Calculated properties

C₁₃H₆F₅N (P-1) / r2SCAN+rVV10 / formation energy per atom: -0.35 eV per atom
MoO₉P₃ (Cc) / r2SCAN+U / elastic shear modulus: 35.1 GPa / elastic modulus (E): 86.0 GPa / Poisson's coefficient ν: 0.23 / density ρ: 3.19 g/cm³ / bulk modulus under hydrostatic loading: 51.0 GPa / universal anisotropy index A^U: 0.72
RbHgCrF6 (P312) / HSE06 hybrid DFT / calculated smallest valence-to-conduction band separation at the same k-point: 4.15 eV / calculated SOC-corrected band gap: 4.11 eV
TaTeCl9 (P-1) / r2SCAN+rVV10 / E_hull: 0.0 meV per atom / cohesive energy (E_coh): 3.33 eV per atom / density ρ: 3.49 g/cm³ / formation enthalpy with spin-orbit coupling: -1.266 eV per atom
F₅GaRb₂ (P4/mmm) / r2SCAN meta-GGA / absolute value of eQV_zz/h at the gallium nucleus: 34.5 MHz / Ga NQR frequency ν_NQR (highest line): 17.3 MHz
C₁₂H₈Br₂GeN₂ (C2/c) / r2SCAN+rVV10 / electron effective mass m*: 3.50 m_e
KTP-type KO₅PV / r2SCAN+U / c-axis electron effective mass: 2.4 m_e / electron effective mass along [010]: 6.7 m_e / electron effective mass along a: 19 m_e
C₁₅H₈Br₂O₃ (P-1) / r2SCAN+rVV10 / number of electrons in occupied 2p states per C atom: 2.6 / occupied C 2p band centre relative to the VBM: -5.12 eV / number of electrons in occupied 1s states per H atom: 0.6 / occupied H 1s band centre relative to the VBM: -6.24 eV / number of electrons in occupied 2p states per O atom: 4.5 / occupied O 2p band centre relative to the VBM: -4.78 eV
F₆LiRaV (C2) / r2SCAN+U / Curie temperature (Tc): 0.31 K / molecular-field ordering temperature: 0.39 K / Curie–Weiss temperature: 0.39 K / energy width of the spin-wave spectrum: 0.17 meV / magnon stiffness: 0.63 meV Å² / micromagnetic exchange constant: 0.00 pJ/m
La3Rh4Ga2Si2 (Immm) / r2SCAN meta-GGA / ħω_p: 3.34 eV / vF,rms: 3.86 ×10⁵ m/s / ρ0λ product: 18.4 ×10⁻¹⁶ Ω m² / smallest principal plasma frequency: 2.58 eV / ωp,max: 3.75 eV / ρ0λ along the best axis: 14.5 ×10⁻¹⁶ Ω m²
CeAg2CuCl8 (P-1) / r2SCAN+U+rVV10 / volume: 24.1 Å^3/atom
Ga₉LaPd₃ (C2/m) / r2SCAN meta-GGA / C_abs/V of a small sphere in water (400–700 nm): 12 μm²/μm³ / C_abs/V of a small sphere in water (700–1350 nm): 3.3 μm²/μm³
Li₂Se₆UZr₂ (C2/m) / r2SCAN meta-GGA / average QTAIM charge of Li: 0.91 e / average QTAIM charge of U: 1.83 e / average QTAIM charge of Zr: 1.91 e / average QTAIM charge of Se: -1.25 e
B₁₅K₇Lu₂O₃₀Sr (R32) / r2SCAN meta-GGA / mn* parallel to the (001) plane: 0.64 m_e / c-axis electron effective mass: 0.62 m_e
β-O₂Se / r2SCAN with spin–orbit coupling / magnitude of the valence-band spin splitting: 0.00 meV / SOC-induced conduction-band spin splitting: 29 meV
Pd4CuZn5 (P4/mmm) / r2SCAN meta-GGA / mean Bader atomic volume of palladium: 16.6 Å3 / mean Bader atomic volume of copper: 12.8 Å3 / mean Bader atomic volume of zinc: 11.4 Å3